Relaxed structures from a DFT study of interstitial Cr in MgZn7Se8 (F-43m)

They can include metastable forms and reference structures, such as a clean host or a free molecule. Learned potentials proposed many of the starting structures, and made any amorphous part.

A periodic cell (CrMg4Se32Zn28, charge +2, atomic moments summing to 3.4 μB), relaxed in r2SCAN:
65
Lattice="0 11.4043 0 -11.4043 0 0 0 0 11.4043" pbc="T T T"
Mg -11.38 0.01 0.002
Zn -8.563 2.74 0.016
Zn -2.869 2.824 0.013
Cr -8.627 5.686 0.018
Mg -5.522 5.725 0.004
Zn -0.201 5.691 0.022
Zn -2.854 8.576 0.027
Zn -8.56 8.661 0.028
Zn -5.718 11.396 0.021
Se -4.292 1.423 1.433
Se -10.021 7.129 1.447
Se -9.956 1.461 1.492
Se -1.469 4.243 1.467
Se -7.118 4.27 1.466
Se -4.208 7.201 1.508
Se -7.124 9.99 1.459
Se -1.461 9.983 1.457
Zn -8.56 0.005 2.869
Zn -2.872 0.009 2.877
Zn -0.024 2.832 2.883
Zn -2.866 5.703 2.883
Zn -5.693 8.575 2.882
Zn -5.616 2.779 2.963
Zn -8.569 5.726 3.003
Zn -0.174 8.71 3.025
Se -1.435 1.418 4.293
Se -7.177 1.465 4.254
Se -9.951 4.219 4.26
Se -4.276 4.29 4.305
Se -1.478 7.149 4.281
Se -7.111 7.152 4.306
Se -9.969 9.988 4.3
Se -4.239 9.952 4.262
Mg -5.703 0.005 5.707
Zn -8.562 2.838 5.728
Zn -2.871 2.83 5.712
Mg -11.386 5.705 5.71
Zn -5.712 5.699 5.727
Zn -8.547 8.561 5.73
Zn -2.873 8.561 5.732
Zn -0.024 11.401 5.725
Se -9.976 1.413 7.146
Se -7.113 4.25 7.129
Se -1.474 4.257 7.137
Se -4.279 7.116 7.14
Se -1.434 9.978 7.139
Se -4.242 1.447 7.17
Se -9.961 7.19 7.167
Se -7.159 9.951 7.177
Zn -0.167 2.717 8.43
Zn -8.567 5.688 8.428
Zn -5.622 8.622 8.501
Zn -5.696 2.818 8.559
Zn -2.865 5.682 8.553
Zn -0.03 8.56 8.567
Zn -8.551 11.392 8.574
Zn -2.874 11.383 8.56
Se -4.221 4.206 9.929
Se -7.137 7.148 9.947
Se -9.952 9.941 9.942
Se -7.123 1.414 9.985
Se -1.48 1.431 9.967
Se -10.032 4.261 9.955
Se -1.468 7.144 9.972
Se -4.282 9.984 10.008

A periodic cell (CrMg4Se32Zn28, charge +2, atomic moments summing to 3.4 μB), relaxed in r2SCAN:
65
Lattice="0 11.4043 0 -11.4043 0 0 0 0 11.4043" pbc="T T T"
Zn -2.93 2.875 0
Mg -5.701 5.653 0.028
Se -9.973 1.242 1.447
Se -4.282 1.37 1.412
Se -7.201 4.181 1.443
Se -1.421 4.224 1.421
Se -9.976 7.191 1.42
Cr -9.979 9.919 1.429
Se -7.247 9.931 1.43
Se -1.297 9.926 1.433
Se -4.235 7.151 1.452
Zn -5.69 2.827 2.821
Zn -2.897 5.62 2.823
Zn -2.829 11.387 2.848
Zn -0.05 2.758 2.857
Zn -8.523 5.654 2.872
Zn -5.725 8.465 2.874
Zn -8.47 0.037 3.097
Zn -0.106 8.396 3.079
Se -9.959 4.179 4.177
Se -4.232 9.895 4.178
Se -1.444 1.376 4.295
Se -7.106 1.493 4.31
Se -4.306 4.24 4.269
Se -1.553 7.042 4.307
Se -7.14 7.079 4.284
Se -9.985 9.916 4.366
Zn -8.592 2.844 5.723
Zn -2.886 2.822 5.704
Mg -11.385 5.624 5.693
Zn -5.723 5.653 5.715
Zn -2.904 8.523 5.722
Mg -5.672 11.332 5.686
Zn -8.517 8.455 5.776
Zn -0.049 11.385 5.763
Se -9.999 1.408 7.135
Se -4.288 1.433 7.135
Se -7.15 4.234 7.121
Se -1.489 4.23 7.13
Se -4.297 7.089 7.117
Se -1.47 9.94 7.138
Se -9.958 7.092 7.176
Se -7.147 9.906 7.162
Zn -5.728 2.816 8.542
Zn -0.019 2.881 8.515
Zn -8.588 5.598 8.548
Zn -2.883 5.66 8.535
Zn -5.668 8.528 8.538
Zn -0.045 8.481 8.514
Zn -8.539 11.386 8.509
Zn -2.94 11.367 8.519
Se -1.604 1.552 9.824
Se -4.291 4.232 9.921
Se -7.102 7.048 9.859
Se -9.968 9.918 9.902
Se -7.141 1.378 9.965
Se -9.999 4.222 10.021
Se -1.441 7.084 9.962
Se -4.284 9.942 10.014
Mg -0.154 0.119 11.125
Zn -8.459 8.41 11.176
Zn -8.56 2.759 11.391
Zn -0.049 5.669 11.385
Zn -2.828 8.499 11.384
Zn -5.734 11.383 11.39

A periodic cell (CrMg4Se32Zn28, charge +3, atomic moments summing to 2.7 μB), relaxed in r2SCAN:
65
Lattice="0 11.4043 0 -11.4043 0 0 0 0 11.4043" pbc="T T T"
Mg -5.681 5.699 0.035
Se -4.268 1.42 1.412
Se -7.2 4.24 1.449
Se -1.412 4.277 1.418
Se -9.971 7.247 1.424
Cr -9.971 9.977 1.435
Se -7.228 9.982 1.431
Se -1.28 9.98 1.437
Se -9.951 1.31 1.463
Se -4.221 7.213 1.455
Zn -5.67 2.895 2.82
Zn -2.889 5.674 2.827
Zn -2.834 0.054 2.877
Zn -0.05 2.857 2.893
Zn -8.51 5.697 2.898
Zn -5.687 8.512 2.901
Zn -8.374 0.155 3.037
Zn -0.172 8.388 3.025
Se -9.945 4.238 4.212
Se -9.972 9.984 4.168
Se -4.223 9.961 4.204
Se -1.438 1.448 4.297
Se -7.069 1.564 4.327
Se -4.289 4.298 4.264
Se -7.116 7.125 4.291
Se -1.556 7.083 4.334
Zn -0.045 0.048 5.719
Zn -8.579 2.885 5.744
Zn -2.884 2.889 5.711
Mg -11.364 5.698 5.727
Zn -5.689 5.694 5.728
Zn -8.509 8.514 5.723
Zn -2.888 8.59 5.744
Mg -5.678 11.382 5.724
Se -9.993 1.426 7.139
Se -4.268 1.487 7.139
Se -7.144 4.296 7.121
Se -1.477 4.287 7.13
Se -4.289 7.157 7.122
Se -1.411 9.999 7.141
Se -9.949 7.214 7.187
Se -7.202 9.967 7.178
Zn -2.909 0.018 8.509
Zn -5.701 2.888 8.526
Zn -0.007 2.935 8.501
Zn -8.582 5.673 8.529
Zn -2.886 5.705 8.524
Zn -5.672 8.598 8.522
Zn -8.537 0.052 8.576
Zn -0.05 8.538 8.575
Se -1.591 1.615 9.801
Se -7.071 7.088 9.848
Se -4.273 4.283 9.928
Se -7.113 1.451 9.964
Se -9.985 4.283 10.002
Se -1.442 7.122 9.966
Se -4.266 9.998 9.996
Se -9.959 9.97 10.114
Mg -0.198 0.253 11.197
Zn -8.381 8.384 11.241
Zn -5.702 0.045 11.364
Zn -8.535 2.835 11.367
Zn -2.911 2.912 11.389
Zn -0.05 5.699 11.364
Zn -2.833 8.539 11.361

A periodic cell (CrMg4Se32Zn28, charge +1, atomic moments summing to 4 μB), relaxed in r2SCAN:
65
Lattice="0 11.4043 0 -11.4043 0 0 0 0 11.4043" pbc="T T T"
Se -4.311 1.362 1.349
Se -9.922 1.446 1.434
Se -7.144 4.244 1.429
Se -1.351 4.322 1.352
Se -9.943 7.129 1.416
Se -4.228 7.155 1.434
Se -1.428 9.934 1.43
Se -7.119 9.956 1.42
Zn -11.316 2.839 2.836
Zn -5.75 2.842 2.829
Cr -2.845 2.84 2.839
Zn -8.534 5.681 2.834
Zn -2.826 5.76 2.834
Zn -11.385 8.543 2.828
Zn -5.671 8.541 2.832
Zn -2.832 11.318 2.831
Zn -8.533 11.399 2.831
Se -7.145 1.443 4.23
Se -9.926 4.244 4.234
Se -7.118 7.133 4.244
Se -1.428 7.16 4.232
Se -4.236 9.935 4.235
Se -9.945 9.958 4.245
Se -1.351 1.359 4.311
Se -4.312 4.328 4.315
Zn -8.533 2.843 5.672
Mg -11.383 5.701 5.69
Zn -8.532 8.54 5.688
Zn -2.828 8.548 5.671
Mg -5.688 11.397 5.691
Zn -2.827 2.842 5.751
Zn -5.77 5.795 5.779
Zn -11.292 11.3 5.781
Se -9.941 1.431 7.122
Se -4.229 1.445 7.147
Se -1.427 4.242 7.145
Se -7.118 4.258 7.118
Se -4.238 7.14 7.12
Se -9.925 7.154 7.143
Se -7.138 9.936 7.139
Se -1.417 9.958 7.123
Zn -11.386 2.84 8.537
Zn -5.672 2.845 8.534
Zn -8.53 5.701 8.531
Zn -2.827 5.687 8.531
Zn -11.375 8.544 8.535
Zn -5.684 8.544 8.534
Zn -8.535 11.378 8.536
Zn -2.831 11.401 8.535
Se -7.119 1.429 9.94
Se -1.435 1.448 9.923
Se -9.94 4.26 9.945
Se -4.231 4.251 9.924
Se -1.415 7.133 9.946
Se -7.143 7.157 9.925
Se -9.93 9.937 9.931
Se -4.243 9.96 9.948
Zn -2.837 2.848 11.313
Zn -11.296 5.78 11.296
Zn -5.779 11.3 11.295
Zn -8.532 2.84 11.386
Mg -5.691 5.705 11.384
Zn -8.534 8.544 11.377
Zn -2.83 8.542 11.389
Mg -11.384 11.399 11.383

A periodic cell (CrMg4Se32Zn28, charge +3, net moment 3 μB), relaxed in HSE06:
65
Lattice="0 11.4043 0 -11.4043 0 0 0 0 11.4043" pbc="T T T"
Zn -2.828 2.791 0.03
Zn -8.582 8.544 0.031
Mg -11.401 11.377 0.024
Zn -8.606 2.865 0.059
Zn -11.385 5.666 0.052
Zn -2.89 8.573 0.058
Zn -5.697 11.348 0.054
Se -4.296 1.435 1.442
Se -1.469 4.267 1.439
Se -9.994 7.114 1.44
Se -7.146 9.962 1.439
Se -9.959 1.442 1.474
Se -7.144 4.238 1.47
Se -4.261 7.117 1.472
Se -1.468 9.933 1.469
Zn -11.376 2.868 2.826
Zn -8.603 5.667 2.829
Zn -5.691 8.577 2.826
Zn -2.891 11.343 2.829
Zn -5.774 2.789 2.866
Zn -2.832 5.729 2.876
Zn -0.004 8.547 2.854
Zn -8.583 11.37 2.856
Se -1.334 1.315 4.178
Se -7.231 7.213 4.189
Se -7.183 1.417 4.257
Se -9.96 4.238 4.284
Se -1.451 7.149 4.254
Se -4.261 9.931 4.286
Se -9.993 9.961 4.287
Se -4.294 4.26 4.425
Zn -2.687 2.655 5.501
Zn -5.902 5.864 5.536
Mg -5.718 0.009 5.708
Zn -8.574 2.792 5.669
Mg -0.038 5.693 5.71
Zn -2.832 8.528 5.674
Zn -8.602 8.573 5.735
Zn -11.383 11.348 5.735
Se -9.996 1.437 7.139
Se -7.009 4.268 7.133
Cr -4.278 4.254 7.146
Se -4.296 6.98 7.14
Se -1.469 9.965 7.135
Se -4.25 1.598 7.173
Se -1.628 4.227 7.177
Se -9.959 7.118 7.164
Se -7.145 9.935 7.164
Zn -11.377 8.577 8.533
Zn -8.606 11.345 8.538
Zn -0.012 2.791 8.611
Zn -8.574 5.732 8.61
Zn -5.776 8.539 8.612
Zn -2.83 11.374 8.611
Zn -5.938 2.665 8.741
Zn -2.699 5.908 8.748
Se -4.249 4.229 9.805
Se -1.469 1.431 9.972
Se -9.995 4.263 9.966
Se -7.182 7.144 9.984
Se -9.959 9.928 9.96
Se -4.296 9.96 9.967
Se -7.249 1.309 10.094
Se -1.335 7.223 10.086
Mg -5.718 5.694 11.395

A periodic cell (CrMg4Se32Zn28, charge +2, net moment 4 μB), relaxed in HSE06:
65
Lattice="0 11.4043 0 -11.4043 0 0 0 0 11.4043" pbc="T T T"
Zn -2.855 8.571 0.005
Se -4.188 1.349 1.34
Se -10.075 7.235 1.338
Se -7.158 4.268 1.406
Se -9.951 1.472 1.457
Se -1.431 4.291 1.493
Se -4.256 7.167 1.451
Se -7.136 9.987 1.492
Se -1.46 9.966 1.455
Zn -5.579 2.744 2.613
Zn -8.678 5.849 2.614
Zn -8.59 0.029 2.856
Zn -11.39 2.834 2.855
Zn -2.894 5.735 2.856
Zn -5.688 8.525 2.858
Zn -0.048 8.592 2.884
Zn -2.829 11.378 2.888
Se -7.164 1.621 4.244
Se -9.801 4.262 4.246
Se -1.436 1.464 4.286
Cr -7.134 4.289 4.257
Se -4.423 4.281 4.284
Se -7.143 7.003 4.287
Se -1.467 7.143 4.256
Se -9.967 9.987 4.287
Se -4.282 9.956 4.256
Mg -5.705 0.055 5.686
Zn -2.887 2.833 5.734
Mg -11.368 5.721 5.686
Zn -8.598 8.537 5.734
Zn -2.831 8.592 5.686
Zn -0.047 11.38 5.688
Zn -8.673 2.755 5.966
Zn -5.604 5.822 5.952
Se -1.459 4.271 7.098
Se -7.158 9.965 7.098
Se -1.436 9.984 7.141
Se -10.076 1.35 7.222
Se -4.267 1.458 7.173
Se -7.139 4.291 7.194
Se -9.97 7.158 7.173
Se -4.201 7.223 7.215
Zn -2.86 0.004 8.566
Zn -5.676 2.825 8.612
Zn -0.067 2.888 8.57
Zn -8.602 5.75 8.611
Zn -2.809 5.691 8.571
Zn -5.734 8.615 8.569
Zn -0.017 8.565 8.569
Zn -8.536 11.361 8.571
Se -7.138 1.416 9.985
Se -1.464 1.461 9.953
Se -10.012 4.287 9.984
Se -4.227 4.256 9.955
Se -1.438 7.145 9.982
Se -7.165 7.194 9.954
Se -9.962 9.964 9.952
Se -4.279 9.988 9.984
Mg -0.007 0.013 11.403
Zn -8.592 2.835 11.365
Zn -2.803 2.888 11.399
Mg -5.674 5.747 11.358
Zn -0.064 5.692 11.394
Zn -8.538 8.619 11.393
Zn -5.736 11.36 11.398

A periodic cell (CrMg4Se32Zn28, charge +1, net moment 5 μB), relaxed in HSE06:
65
Lattice="0 11.4043 0 -11.4043 0 0 0 0 11.4043" pbc="T T T"
Zn -8.562 2.834 0.031
Zn -2.862 2.831 0.022
Mg -5.709 5.681 0.02
Zn -8.565 8.531 0.022
Mg 0 11.395 0.021
Zn -5.802 0.07 0.115
Zn -11.33 5.593 0.111
Zn -2.861 8.534 0.1
Se -9.956 1.437 1.476
Se -4.271 1.421 1.46
Se -7.161 4.233 1.47
Se -1.447 4.246 1.462
Se -9.978 7.119 1.458
Se -4.266 7.129 1.482
Se -7.149 9.946 1.459
Se -1.449 9.945 1.475
Zn -5.723 2.831 2.871
Zn -0.002 2.831 2.872
Zn -8.562 5.674 2.869
Zn -2.864 5.682 2.875
Zn -5.709 8.532 2.875
Zn -0.016 8.537 2.871
Zn -8.563 11.389 2.873
Zn -2.857 11.377 2.871
Se -7.167 1.435 4.268
Se -1.444 1.421 4.281
Se -9.954 4.227 4.265
Se -4.274 4.242 4.284
Se -7.148 7.119 4.285
Se -1.454 7.129 4.26
Se -4.264 9.94 4.262
Se -9.974 9.951 4.285
Zn -11.326 0.069 5.636
Zn -5.804 5.59 5.634
Zn -8.562 2.83 5.72
Zn -2.856 2.832 5.73
Mg -11.401 5.684 5.711
Zn -8.562 8.536 5.73
Zn -2.862 8.53 5.652
Mg -5.709 11.395 5.715
Se -4.337 7.051 7.096
Se -1.375 10.015 7.094
Se -9.972 1.417 7.158
Se -4.262 1.443 7.169
Se -7.15 4.247 7.162
Se -1.444 4.227 7.163
Se -9.952 7.131 7.169
Se -7.165 9.944 7.162
Zn -2.862 0.051 8.578
Zn -5.706 2.832 8.576
Zn -0.013 2.83 8.574
Zn -2.855 5.602 8.569
Zn -8.566 5.685 8.576
Zn -11.34 8.534 8.58
Zn -5.789 8.532 8.573
Cr -2.862 8.541 8.559
Zn -8.557 11.377 8.574
Se -7.146 1.421 9.989
Se -1.455 1.443 9.979
Se -9.976 4.247 9.988
Se -4.261 4.222 9.978
Se -7.172 7.128 9.981
Se -1.386 7.058 10.049
Se -9.949 9.942 9.98
Se -4.339 10.009 10.054

A periodic cell (CrMg4Se32Zn28, net moment 4 μB), relaxed in HSE06:
65
Lattice="0 11.4043 0 -11.4043 0 0 0 0 11.4043" pbc="T T T"
Mg -0.018 0.037 0
Zn -5.817 0.082 0.047
Zn -8.567 2.878 0.001
Zn -8.668 8.575 0.023
Zn -2.809 8.594 0.097
Se -4.303 1.451 1.425
Se -7.147 4.252 1.439
Se -1.458 4.276 1.41
Se -10.018 7.109 1.43
Se -4.269 7.168 1.43
Se -7.181 9.975 1.415
Se -9.95 1.47 1.451
Se -1.402 9.985 1.504
Zn -2.88 0.014 2.831
Zn -5.73 2.837 2.849
Zn -0.019 2.858 2.832
Zn -8.568 5.687 2.82
Zn -2.887 5.7 2.825
Zn -11.367 8.568 2.85
Zn -5.731 8.554 2.826
Zn -8.565 0.019 2.859
Se -9.951 4.233 4.222
Se -4.297 4.258 4.233
Se -7.178 7.149 4.241
Se -1.408 7.131 4.153
Se -4.272 9.953 4.216
Se -7.141 1.423 4.266
Se -1.454 1.44 4.25
Se -9.976 9.987 4.274
Zn -2.815 8.52 5.543
Zn -5.807 5.641 5.598
Zn -0.001 0.032 5.651
Zn -8.565 2.826 5.673
Zn -2.88 2.855 5.677
Mg -0.02 5.683 5.655
Zn -8.586 8.563 5.711
Mg -5.73 11.329 5.758
Se -4.074 6.863 6.828
Se -9.98 1.41 7.101
Se -4.27 1.465 7.137
Se -1.402 4.181 7.109
Se -7.171 4.271 7.11
Se -10.007 7.146 7.119
Se -1.454 9.986 7.101
Se -7.222 9.906 7.187
Zn -11.366 2.838 8.522
Zn -5.726 2.856 8.536
Zn -2.813 5.588 8.495
Zn -8.659 5.654 8.507
Zn -0.005 8.55 8.536
Cr -3.511 8.641 8.453
Zn -8.584 11.386 8.529
Zn -2.815 0.14 8.571
Zn -5.911 8.388 8.709
Se -7.177 1.45 9.945
Se -4.27 4.252 9.923
Se -10.008 9.973 9.939
Se -1.409 1.536 9.955
Se -10.021 4.261 9.98
Se -7.401 7.042 10.044
Se -1.468 7.13 9.953
Se -4.075 10.262 10.233
Zn -2.889 2.86 11.39
Mg -5.724 5.73 11.36
Zn -0.027 5.689 11.401

A periodic cell (CrMg4Se32Zn28, net moment 4 μB), relaxed in HSE06 with forces of up to 0.10 eV/Å left:
65
Lattice="0 11.4043 0 -11.4043 0 0 0 0 11.4043" pbc="T T T"
Zn -2.84 2.856 0.007
Se -4.492 7.425 1.232
Se -1.283 4.194 1.342
Se -4.273 1.428 1.423
Se -9.938 1.464 1.431
Se -9.964 7.143 1.412
Se -7.21 10.052 1.39
Se -7.121 4.265 1.462
Se -1.433 9.963 1.46
Zn -2.719 5.597 2.743
Zn -2.85 0.003 2.847
Zn -8.573 5.712 2.846
Zn -5.784 8.713 2.825
Zn -8.626 11.397 2.843
Zn -5.751 2.734 2.883
Zn -11.356 2.834 2.851
Zn -11.393 8.547 2.858
Cr -5.133 5.725 2.951
Se -9.93 4.246 4.247
Se -1.426 7.161 4.218
Se -4.247 9.967 4.245
Se -7.245 1.396 4.253
Se -1.4 1.421 4.264
Se -7.124 7.142 4.282
Se -9.988 9.971 4.283
Se -4.55 3.976 4.613
Mg -5.695 0.031 5.695
Zn -8.571 2.837 5.716
Mg -11.401 5.719 5.671
Zn -2.851 8.516 5.656
Zn -8.575 8.592 5.74
Zn -0.012 11.384 5.709
Zn -2.758 2.78 5.784
Zn -5.778 5.678 5.862
Se -9.998 1.416 7.132
Se -4.276 7.137 7.134
Se -9.972 7.173 7.141
Se -1.452 9.96 7.107
Se -4.235 1.435 7.191
Se -7.216 4.253 7.202
Se -1.423 4.266 7.167
Se -7.145 9.969 7.154
Zn -5.697 2.851 8.549
Zn -0.024 8.56 8.537
Zn -8.557 0.006 8.551
Zn -11.403 2.845 8.569
Zn -8.621 5.718 8.55
Zn -2.85 5.705 8.551
Zn -5.7 8.568 8.554
Zn -2.85 11.382 8.551
Se -1.471 1.449 9.934
Se -4.232 4.242 9.937
Se -7.221 7.187 9.885
Se -9.97 9.957 9.924
Se -7.12 1.43 9.972
Se -9.965 4.268 9.973
Se -1.416 7.128 9.977
Se -4.274 9.998 9.963
Mg -5.743 5.732 11.282
Zn -5.698 0.004 11.4
Mg -0.002 0.018 11.388
Zn -8.545 2.845 11.387
Zn -11.363 5.706 11.382
Zn -8.57 8.569 11.381
Zn -2.794 8.615 11.36

A periodic cell (CrMg4Se32Zn28, charge +4, net moment 2 μB), relaxed in HSE06 with forces of up to 0.15 eV/Å left:
65
Lattice="0 11.4043 0 -11.4043 0 0 0 0 11.4043" pbc="T T T"
Zn -5.71 0.01 0.019
Mg 0 0.007 0.035
Zn -0.011 5.714 0.017
Se -4.25 1.42 1.399
Se -1.413 4.257 1.4
Se -10.007 7.175 1.398
Se -7.169 10.013 1.399
Se -9.938 1.483 1.481
Se -1.48 9.943 1.477
Se -7.063 4.36 1.554
Se -4.378 7.047 1.585
Zn -2.874 0.002 2.848
Zn -0.005 2.872 2.85
Zn -8.554 0.014 2.852
Zn -5.706 2.618 2.86
Zn -8.808 5.72 2.86
Cr -5.729 5.694 2.917
Zn -2.63 5.699 2.86
Zn -0.019 8.549 2.852
Zn -5.725 8.798 2.858
Se -1.414 1.416 4.234
Se -4.353 4.355 4.226
Se -7.071 7.075 4.221
Se -10.009 10.01 4.239
Se -7.202 1.447 4.283
Se -9.974 4.221 4.283
Se -1.45 7.197 4.277
Se -4.225 9.974 4.275
Mg -5.704 0.014 5.69
Zn -0.014 0.006 5.72
Zn -8.589 2.833 5.743
Mg -0.004 5.715 5.69
Zn -2.845 8.581 5.732
Zn -2.581 2.582 5.969
Zn -5.723 5.712 5.979
Zn -8.842 8.846 5.97
Se -9.997 1.426 7.14
Se -1.432 9.99 7.134
Se -4.282 1.439 7.175
Se -7.175 4.25 7.171
Se -1.435 4.289 7.168
Se -9.984 7.141 7.171
Se -4.257 7.17 7.164
Se -7.133 9.992 7.167
Zn -8.578 0.009 8.563
Zn -2.849 0.003 8.563
Zn -0.011 2.845 8.563
Zn -5.697 2.862 8.556
Zn -8.562 5.729 8.558
Zn -2.864 5.701 8.553
Zn -5.727 8.562 8.556
Zn -0.013 8.574 8.56
Se -4.211 4.216 9.922
Se -7.205 7.21 9.928
Se -7.099 1.42 9.964
Se -1.445 1.443 9.955
Se -10.003 4.326 9.963
Se -1.417 7.104 9.962
Se -9.975 9.975 9.951
Se -4.324 10.007 9.963
Zn -8.785 2.639 11.146
Zn -2.624 8.802 11.13
Mg -5.701 5.718 11.164
Zn -2.829 2.833 11.378
Zn -8.589 8.593 11.38

A periodic cell (CrMg4Se32Zn28, charge +4, net moment 2 μB), relaxed in DD-RSH-CAM:
65
Lattice="0 11.4043 0 -11.4043 0 0 0 0 11.4043" pbc="T T T"
Zn -5.719 0.006 0.003
Mg -0.015 0.007 0.013
Zn -0.013 5.704 0.003
Se -4.252 1.419 1.398
Se -7.156 4.273 1.421
Se -1.41 4.261 1.406
Se -10.006 7.174 1.397
Se -7.161 10.012 1.406
Se -9.958 1.466 1.467
Se -4.333 7.088 1.532
Se -1.467 9.959 1.477
Zn -8.568 0.012 2.844
Zn -0.005 2.854 2.845
Zn -2.865 0.004 2.852
Zn -5.697 2.65 2.858
Zn -8.777 5.726 2.857
Cr -5.758 5.655 2.869
Zn -2.65 5.711 2.858
Zn -0.014 8.562 2.85
Zn -5.714 8.768 2.858
Se -1.426 1.435 4.253
Se -7.194 1.451 4.274
Se -9.975 4.23 4.275
Se -4.313 4.345 4.276
Se -7.078 7.099 4.267
Se -1.435 7.198 4.283
Se -9.989 10 4.253
Se -4.229 9.987 4.283
Mg -5.71 0.021 5.692
Zn -0.017 0.003 5.704
Zn -8.585 2.839 5.73
Mg 0 5.714 5.692
Zn -2.844 8.579 5.724
Zn -2.672 2.681 5.901
Zn -8.748 8.757 5.905
Zn -5.714 5.711 5.971
Se -9.994 1.43 7.136
Se -1.425 9.998 7.139
Se -4.28 1.449 7.17
Se -7.172 4.25 7.178
Se -1.43 4.294 7.167
Se -9.975 7.143 7.171
Se -4.245 7.178 7.172
Se -7.129 9.994 7.167
Zn -8.577 0.006 8.559
Zn -2.859 -0.001 8.56
Zn -5.71 2.845 8.567
Zn -0.012 2.846 8.558
Zn -8.575 5.713 8.566
Zn -2.852 5.702 8.56
Zn -5.719 8.569 8.558
Zn -0.019 8.564 8.563
Se -4.22 4.226 9.925
Se -7.2 7.207 9.925
Se -7.119 1.427 9.977
Se -1.45 1.45 9.951
Se -9.999 4.308 9.975
Se -1.43 7.118 9.986
Se -9.977 9.978 9.952
Se -4.308 9.996 9.984
Mg -5.702 5.725 11.181
Zn -2.717 8.709 11.25
Zn -8.69 2.736 11.264
Zn -2.837 2.84 11.38
Zn -8.586 8.59 11.379

A periodic cell (CrMg4Se32Zn28, charge +3, net moment 3 μB), relaxed in DD-RSH-CAM:
65
Lattice="0 11.4043 0 -11.4043 0 0 0 0 11.4043" pbc="T T T"
Zn -2.833 2.796 0.022
Zn -8.581 8.543 0.03
Mg -11.402 11.378 0.023
Zn -8.609 2.869 0.062
Zn -11.383 5.662 0.054
Zn -2.893 8.576 0.06
Zn -5.692 11.346 0.056
Se -4.296 1.439 1.443
Se -1.473 4.266 1.44
Se -9.995 7.112 1.439
Se -7.146 9.963 1.438
Se -9.966 1.435 1.467
Se -7.133 4.244 1.463
Se -4.267 7.106 1.466
Se -1.461 9.94 1.462
Zn -11.372 2.872 2.823
Zn -8.606 5.664 2.825
Zn -5.687 8.581 2.822
Zn -2.893 11.341 2.826
Zn -5.769 2.794 2.873
Zn -2.836 5.724 2.881
Zn -0.005 8.546 2.854
Zn -8.582 11.371 2.857
Se -1.32 1.301 4.166
Se -7.247 7.229 4.173
Se -7.175 1.412 4.266
Se -9.966 4.244 4.296
Se -1.447 7.14 4.262
Se -4.268 9.937 4.297
Se -9.994 9.961 4.288
Se -4.295 4.259 4.442
Zn -2.67 2.64 5.49
Zn -5.919 5.882 5.518
Mg -5.716 0.013 5.709
Zn -8.567 2.797 5.675
Mg -0.04 5.692 5.711
Zn -2.836 8.522 5.678
Zn -8.605 8.576 5.738
Zn -11.381 11.347 5.739
Se -9.996 1.441 7.14
Se -6.993 4.267 7.134
Cr -4.282 4.256 7.144
Se -4.297 6.962 7.14
Se -1.474 9.964 7.136
Se -4.259 1.603 7.166
Se -1.633 4.235 7.169
Se -9.965 7.107 7.158
Se -7.133 9.941 7.157
Zn -11.373 8.58 8.529
Zn -8.608 11.342 8.534
Zn -0.02 2.796 8.606
Zn -8.567 5.727 8.604
Zn -5.771 8.532 8.607
Zn -2.835 11.382 8.606
Zn -5.95 2.647 8.759
Zn -2.682 5.919 8.764
Se -4.258 4.236 9.8
Se -1.463 1.425 9.978
Se -9.995 4.262 9.961
Se -7.174 7.135 9.989
Se -9.965 9.934 9.966
Se -4.296 9.959 9.963
Se -7.264 1.294 10.109
Se -1.321 7.236 10.1
Mg -5.716 5.693 11.392

A periodic cell (CrMg4Se32Zn28, charge +2, net moment 4 μB), relaxed in DD-RSH-CAM:
65
Lattice="0 11.4043 0 -11.4043 0 0 0 0 11.4043" pbc="T T T"
Zn -2.855 8.572 0.005
Se -4.184 1.343 1.334
Se -10.081 7.241 1.333
Se -7.152 4.273 1.411
Se -4.26 7.164 1.445
Se -1.454 9.972 1.45
Se -9.958 1.465 1.451
Se -1.433 4.289 1.488
Se -7.135 9.988 1.489
Zn -5.567 2.731 2.613
Zn -8.691 5.86 2.613
Zn -8.589 0.029 2.855
Zn -11.393 2.834 2.854
Zn -2.893 5.734 2.855
Zn -5.689 8.529 2.856
Zn -0.049 8.596 2.882
Zn -2.827 11.377 2.885
Se -1.437 1.459 4.287
Se -7.159 1.601 4.251
Se -9.822 4.266 4.251
Cr -7.135 4.289 4.264
Se -4.414 4.284 4.285
Se -7.141 7.012 4.287
Se -1.464 7.142 4.259
Se -9.968 9.987 4.286
Se -4.282 9.96 4.26
Mg -5.702 0.051 5.689
Zn -2.888 2.834 5.73
Mg -11.373 5.724 5.689
Zn -8.594 8.538 5.731
Zn -2.828 8.596 5.687
Zn -0.047 11.378 5.688
Zn -8.689 2.737 5.964
Zn -5.587 5.838 5.955
Se -1.456 4.271 7.097
Se -7.155 9.97 7.098
Se -1.437 9.989 7.142
Se -10.083 1.342 7.229
Se -4.267 1.452 7.17
Se -7.137 4.287 7.182
Se -9.973 7.158 7.172
Se -4.193 7.231 7.223
Zn -2.861 0.004 8.569
Zn -5.675 2.824 8.609
Zn -0.067 2.888 8.573
Zn -8.601 5.748 8.608
Zn -2.806 5.691 8.573
Zn -5.734 8.618 8.571
Zn -0.019 8.566 8.569
Zn -8.536 11.36 8.574
Se -7.138 1.417 9.987
Se -1.459 1.458 9.957
Se -10.009 4.287 9.986
Se -4.234 4.261 9.958
Se -1.438 7.143 9.986
Se -7.162 7.189 9.957
Se -9.966 9.966 9.956
Se -4.283 9.988 9.986
Mg -0.006 0.013 11.401
Zn -8.592 2.834 11.368
Zn -2.803 2.887 11.395
Mg -5.676 5.747 11.359
Zn -0.064 5.691 11.394
Zn -8.537 8.621 11.392
Zn -5.735 11.36 11.396
